DFT (r2SCAN) predicts that the metal with the most spin at an O vacancy (charge +1) in a-In–Ga–Zn–O with cation ratio In:Ga:Zn = 1:1:4 (remark: not checked against measurements; a learned potential made the glass; the isotropic part lacks core polarization; such forms are almost never the stable ones; most sites may ionize in a larger cell) has a mean ⁶⁷Zn Fermi-contact hyperfine coupling across 10 sites where that is Zn of 288 MHz, an A_iso(⁶⁷Zn), minimum over 10 sites where that is Zn of 220 MHz, an isotropic ⁶⁷Zn hyperfine coupling, highest of 10 sites where that is Zn of 396 MHz and an A_iso of ⁶⁷Zn, 1σ scatter over 10 sites where that is Zn of 65 MHz.
PBEsol on HSE06 geometries gives technetium incorporated on the gallium sublattice in InGaZnO<sub>4</sub> (P2/m) (Ga and Zn ordered in rows, charge 0, spin 2, about Cs symmetry, nucleus: In with 6 O at 2.14 to 2.22 Å, 3.64 Å from the atom with the most spin, mean of 2 alike) (remark: the isotropic part lacks core polarization) an isotropic hyperfine coupling constant a_iso for ¹¹⁵In of 35.0 MHz and an anisotropic ¹¹⁵In hyperfine interaction constant b (A∥ = a + 2b) of 1.23 MHz.
ωB97M-V//ωB97X-D3(BJ) gives the gas-phase dissociation Co(CO)2(NO)(thf)⁺ → Co(CO)2(NO)⁺ + THF (thf: tetrahydrofuran) (remark: not checked against measurements; spin-contaminated) a reaction energy for dissociation at 0 K of 1.63 eV.
r2SCAN+rVV10 predicts that an O dangling bond with two Al back bonds close to the interface of amorphous Al2O3 on monolayer MoS2 (2.1 Å into the amorphous Al2O3 from interface 2, total charge 0, reaction: O-H → bare O + H on a nearby anion) (remark: one path at one site in one model; not checked against measurements) has an energy of the initial state relative to the neutral passivated site alone of 0.06 eV, an energy of the transition state relative to the neutral passivated site alone of 1.48 eV and an energy of the final state relative to the neutral passivated site alone of 1.02 eV.
r2SCAN+rVV10 predicts that antipolar orthorhombic (Pbca) ZrO2 with Si on 6.25% of the cation sites and Ti on 6.25% of the cation sites (stress-free, one quasi-random Zr28Si2Ti2O64 cell) (remark: not checked against measurements; the monoclinic phase is strongly distorted) has a total energy relative to monoclinic of 64.2 meV per formula unit.
LAK on r2SCAN geometries gives an O atom (bonded to 1 Ga and 2 Zn; 1.78 Å from the defect) at interstitial H (charge -1; as a hydroxyl; nearest metals Zn at 2.5 Å, Zn at 2.5 Å, Zn at 2.8 Å, Zn at 2.9 Å and Ga at 3.0 Å) in amorphous Ga-Zn oxide (Ga:Zn = 1:5) (remark: such values missed their lab check; a learned potential made the glass; metals trap two of the electrons, and in HSE06 such forms are almost never as stable as charge +1; includes a lasting rearrangement of the glass) an electric quadrupole coupling constant C_Q of the O-17 nucleus of 3.01 MHz.
r2SCAN+rVV10 on rev-vdW-DF2 geometries predicts that an ordered monolayer of the phosphonic acid C12H27O3P (R-PO(OH)2 → RPO3H* + ½ H2, R = dodecyl) on bare Ti(0001) surface (remark: not checked against measurements; r2SCAN+rVV10's magnetism here may be an artefact; a small difference, which magnifies errors; at one density or more, without spin, though the layer may be magnetic; at one density or more, a packing that reacted further is lower, so the layer may not last) has a ΔE per added molecule (3.85 → 4.49 molecules/nm², ΔE < 0 favorable) of -5.7 eV.
HSE06 band edges on the r2SCAN+rVV10 line-up gives a shorted MIM capacitor with a wurtzite AlN(0001) dielectric and Ag(001) electrodes (8 cation layers, fcc silver pseudomorphic to the film, single ferroelectric domain, abrupt junctions) (remark: this method missed its lab check; the electrode is strained by up to 7.0%; an electrode reconstructed) an electron barrier Φ_e at the interface with negative bound polarization charge of 4.08 eV, a conduction-band offset from the electrode Fermi level (P toward the interface) of 2.58 eV, a Schottky barrier for holes Φ_Bp (P away from the contact) of 1.55 eV and a Schottky barrier for holes Φ_Bp (P toward the contact) of 3.05 eV.
PBEsol on rescaled r2SCAN geometries predicts that a free-standing (100) slab, 0.67 nm thick, of cubic tantalum monocarbide (Fm-3m, cubic) (3-layer slab at 300 K, current in the [011] direction) (remark: not checked against measurements) has a conductance per unit width in the ballistic limit of 8.60 G₀/nm, a ballistic conductance per unit cross-sectional area of 1.00 ×10¹⁵ S/m², a ballistic conductance per area normalized to the bulk value of 0.923 and a fraction of bulk conductivity at the same constant scattering time of 0.748.
DFT (r2SCAN) predicts that a free-standing (11-20) slab, 1.48 nm thick, of trigonal Pd2Al3 (P-3m1, trigonal) (thickness of 7 atomic planes) (remark: not checked against measurements) has a formation energy per atom relative to the parent bulk crystal at 0 K of 0.203 eV/atom and an energy relative to bulk, normalised to the nominal surface area (T = 0 K) of 1.51 J/m2.
DFT-LDA gives Hf0.5Zr0.5O2 (polar orthorhombic, No. 29) doped with Y on 3.12% of cation sites and F on 1.56% of anion sites (no applied stress, random alloy modelled by one Zr16Hf15YO63F SQS, single-domain, axis convention: 1 the longest axis, 3 parallel to P on the fluorite-referenced branch) (remark: not checked against measurements) an elastic constant C44 of 90 GPa, an elastic constant C55 of 95 GPa and an elastic constant C66 of 133 GPa.
DFT (r2SCAN) gives an In atom (bonded to 5 O; 3.23 Å from the defect) at an O vacancy (charge +2; the missing O was bonded to 1 In, 1 Ga and 1 Zn; nearest metals Zn at 2.3 Å, In at 2.4 Å, Ga at 2.6 Å, In at 3.0 Å and In at 3.2 Å) in a-In–Ga–Zn–O with cation ratio In:Ga:Zn = 2:3:1 (remark: not checked against measurements; a learned potential made the glass; includes a lasting rearrangement of the glass; without the cell's charged background, about 0.2 eV higher per unit of positive charge; with the core hole its sign may differ) an initial-state indium 1s core-electron binding energy minus its mean value in the film without defects of -0.05 eV and an initial-state In 1s core-level shift (CLS) from the same atom's binding energy in the pristine structure of -0.17 eV.
DFT (r2SCAN) predicts that a single O atom inserted into amorphous Ni55W45 (ensemble average over cells) (remark: not checked against measurements; the glass itself settled at a site, which makes this unsure; a cell of the glass isn't fully settled; a most stable site has a host atom moved to another place, and a lower one may have been missed; a learned potential made the glass) has a zero-point correction to the solution energy at the most stable site (from triplet O2 gas) of 0.03 eV.
r2SCAN with a full core hole gives an O atom (neighbours Ga at 1.81 Å (which has 4 O), Zn at 1.87 Å (3 O), In at 2.08 Å (5 O); 2.71 Å from the defect) at an O vacancy (charge 0; the missing O was bonded to 1 In, 1 Ga and 1 Zn; nearest metals Ga at 1.7 Å, In at 1.8 Å, Zn at 1.9 Å, Ga at 3.7 Å and In at 4.0 Å) in a-In–Ga–Zn–O with cation ratio In:Ga:Zn = 1:2:1 (remark: such values missed their lab check; a learned potential made the glass) an oxygen K-edge absorption threshold shift ΔE relative to the same atom in the absence of the defect of 0.06 eV and a shift in the center of gravity of the O K-edge absorption relative to the same atom without the defect of 0.03 eV.
HSE06 on r2SCAN geometries gives an O atom (bonded to 1 Ga and 3 Zn; 3.74 Å from the defect) at interstitial H (charge -1; as a hydroxyl; nearest metals Zn at 2.2 Å, Zn at 2.4 Å, Zn at 2.5 Å, Zn at 2.6 Å and Zn at 2.7 Å) in amorphous Ga-Zn oxide (Ga:Zn = 1:2) (remark: such values missed their lab check; a learned potential made the glass; metals trap two of the electrons, and in HSE06 such forms are almost never as stable as charge +1; includes a lasting rearrangement of the glass) an electric quadrupole coupling constant C_Q of the O-17 nucleus of 2.79 MHz.
ωB97M-V//r2SCAN+rVV10 predicts that NH adsorbed on bare monoclinic HfO2(-111) (coverage 0.76 per nm², intact) (remark: not checked against measurements) has a binding energy to the surface (negative if bound) of -2.42 eV.
HISS predicts that interstitial In atom in the vicinity of the a-HfO2/a-InGaZn4O7 interface (2.7 Å into the amorphous HfO2 from interface 1, bonded to 5 O at charge +3, bonded to 2 Hf + 3 O at charge +1) (remark: one site in one model; one charge is only metastable; not converged with the cell's size; the same calculation in HSE06 missed its lab check) has a (+3/+2) charge transition level above the VBM of amorphous InGaZn4O7 of 5.47 eV and a (+3/+1) charge transition level above the VBM of amorphous InGaZn4O7 of 4.34 eV.
PBEsol on rescaled r2SCAN geometries predicts that cleavage through a sheet of Sn on Cu sites in the (111) plane of Cu (Fm-3m) (6.03 Sn per nm² or 1 per 3 primitive cells of the plane, neutral cell, cut between atomic planes 2.06 Å apart) (remark: the same calculation in r2SCAN missed its lab check) has a change in relaxed cleavage energy per tin atom (energy of segregation from the crystal to the cleaved surface, negative means embrittlement) of -1.42 eV and a relative change in relaxed W_sep vs. the pure crystal of -42.0 %.
DFT (r2SCAN) gives Tb-doped antipolar orthorhombic Pbca Hf0.5Zr0.5O2 with 6.25% Tb on the cation sites and 1.56% charge-compensating O vacancies on the O sites (0 GPa, Hf15Zr15Tb2O63 quasirandom supercell, single configuration) (remark: not checked against measurements) a smallest pseudocubic lattice constant of 5.045 angstrom, a middle pseudocubic lattice parameter of 5.111 angstrom and a longest pseudocubic lattice constant of 5.266 angstrom.
r2SCAN with a full core hole gives an O atom (neighbours Ga at 1.86 Å (which has 4 O), Ga at 1.90 Å (5 O), Ga at 2.04 Å (5 O); 3.81 Å from the defect) at an O vacancy (charge 0; the missing O was bonded to 3 Ga; nearest metals Ga at 1.4 Å, Ga at 1.6 Å, Ga at 2.3 Å, Zn at 3.2 Å and Ga at 3.3 Å) in amorphous Ga-Zn oxide (Ga:Zn = 2:1) (1 eV broadening, energy scale calibrated to ZnO's measured peak) (remark: not checked against measurements; a learned potential made the glass) an O K-edge XAS peak cross-section (1st of 3 peaks) of 1.13 Mb, an O K-edge absorption cross section at the 2nd of 3 peaks of 0.69 Mb and a σ_abs at the 3rd of 3 O K-edge peaks of 0.37 Mb.
ωB97M-V/SMD//B3LYP-D4 with 12 explicit outer waters plus a DLPNO-CCSD(T) correction found without them gives the displacement of 2 H2O from [Al(C2H4NO2)(H2O)4]²⁺(aq) by C2H4NO2⁻(aq) to form [Al(C2H4NO2)2(H2O)2]⁺(aq) (ligand, in any protonation state: glycinate) (remark: the same calculation in ωB97M-V/SMD missed its lab check; the method's mean absolute error on like measurements is 2.3 log units) a log₁₀ K_bind (25 °C) of 8.1.
DFT (r2SCAN) predicts that an O atom (bonded to 3 In and 1 Ga; 3.93 Å from the defect) at interstitial H (charge -1; as a hydroxyl; nearest metals Zn at 2.4 Å, Ga at 2.4 Å, Zn at 2.4 Å, Zn at 2.7 Å and Ga at 3.1 Å) in a-In–Ga–Zn–O with cation ratio In:Ga:Zn = 2:1:3 (remark: such values missed their lab check; a learned potential made the glass; it may ionize in a larger cell; metals trap two of the electrons, and in HSE06 such forms are almost never as stable as charge +1) has an electric quadrupole coupling constant C_Q of the O-17 nucleus of -1.91 MHz and an EFG tensor asymmetry of 0.69.
DFT (r2SCAN) gives a Ga atom (bonded to 5 O; 4.00 Å from the defect) at interstitial H (charge -1; as H on metal; nearest metals Zn at 1.6 Å, Ga at 2.1 Å, Ga at 2.4 Å, Zn at 3.0 Å and Zn at 3.1 Å) in amorphous ternary oxide containing gallium and zinc in a mole ratio of 1 to 1 (remark: such values missed their lab check; a learned potential made the glass; usually not the lowest form at this charge) a C_Q (e²qQ/h) of ⁷¹Ga of -2.1 MHz and an EFG tensor asymmetry of 0.41.
r2SCAN+rVV10 gives the GaN(10-10)-supported Co_5 cluster (bare support) (lowest-lying isomer found, unreacted with the support) (remark: this method missed its lab check; the intact adatom is only metastable; its magnetic state differs between methods) an E_b = [n E_adatom/slab − E_cluster/slab − (n − 1) E_slab]/n of 0.74 eV and an adatom detachment energy (one atom, final state an isolated adatom) of 1.16 eV.